Computed values

| Crystal | Symmetry | Case | Functional | Remark | Result |
|---|---|---|---|---|---|
| SrF2 | Fm-3m | fluorite-type structure, in tension along [100], other stresses relaxed | r2SCAN | past the first instability in r2SCAN | [010] lateral strain at a longitudinal tensile strain of 17.5% -3.5 %; [010] lateral strain at a longitudinal tensile strain of 20% -3.8 %; [010] lateral strain at a longitudinal tensile strain of 22.5% -4.0 %; [010] lateral strain at a longitudinal tensile strain of 25% -4.0 %; [010] lateral strain at a longitudinal tensile strain of 27.5% -4.1 %; [010] lateral strain at a longitudinal tensile strain of 30% -4.1 % |
| monoclinic HfO2 | #14 | C–Sn complex (C_O–Sn_Hf), O sublattice position coordinated by 4 Hf atoms, mean separation 2.20 Å, total spin magnetization 2 μB (charge state 0), 1 μB (charge state -1), metastable state of the 0 defect | DD-r2SCAN | one charge is never the lowest (negative U); from an extrapolated curve; such barriers missed their lab check, and real ones can be far lower | classical electron capture barrier at charge 0 from the configuration coordinate diagram 1.48 eV |
| reaction of Si(NH2)3(OSiF3) with H3PO4 in aqueous solution to form Si(OH)(NH2)3 and SiF3(OP(O)(OH)2) | - | 1 mol dm⁻³ in pure water, undissociated forms, no explicit solvent | LC-ωPBE-D3(BJ)/SMD//B3LYP-D4 | checked against only a few measurements | reaction Gibbs energy Δ_rG at 25 °C 35.5 kJ mol⁻¹ |
| a-InGaZnO (In:Ga:Zn = 1:1:2) | - | O atom (bonded to 2 Ga and 1 Zn; 2.84 Å from the defect) at interstitial H (charge +1; as a hydroxyl; nearest metals Zn at 2.5 Å, Zn at 2.5 Å, In at 2.7 Å, In at 2.7 Å and In at 2.7 Å) | r2SCAN | such values missed their lab check; a learned potential made the glass; includes a lasting rearrangement of the glass | ¹⁷O quadrupole coupling C_Q (eQV_zz/h) 4.65 MHz; quadrupole asymmetry parameter η 0.58 |
| gaseous Cu(Me-amd)2 | - | name: bis(N,N'-dimethylacetamidinato)copper | ωB97M-V without VV10//ωB97X-D3(BJ) | - | electric dipole moment 0.01 D |
| gaseous RuO(CH3)Cp(CO) | - | - | PW6B95-D3(BJ)//ωB97X-D3(BJ) | the singlet is spin-contaminated, so the true gap may be twice this | E(singlet) − E(triplet) 10.9 kJ mol⁻¹ |
| aqueous In–O cleavage intermediate of InCl2(H2O)-OIn(OH)2(H2O) (cluster model for In2O3) with F⁻ as the attacking species | - | 3 further explicit waters, etchant at 1 mol/L, a path on which the metal first binds the new group; at this point: with the bond whole and a new group other than water on the metal | B3LYP-D4/C-PCM | - | In–O distance to the leaving group 2.182 Å; In-F bond length (entering group) 2.121 Å; angle subtended at the central atom by the added group and the leaving group 86 deg |
| monoclinic ZrO2 | P21/c | Al on Zr's site next to N on O's site, charge +1, spin 1/2, on the O site with 3 Zr at a mean 2.09 Å, about C1 symmetry, nucleus: O with 1 N at 1.39 Å and 3 Zr at 2.16 to 2.37 Å, 1.39 Å from the atom with the most spin | DD-PBE0 on HSE06 geometries | this charge is never the stable one | Fermi contact hyperfine coupling a_iso of ¹⁷O -12.0 MHz; ¹⁷O anisotropic hfi parameter (A∥ − a)/2 -25.0 MHz; ¹⁷O quadrupole coupling constant -10.6 MHz; net spin within the atom's Voronoi cell 0.135 electrons |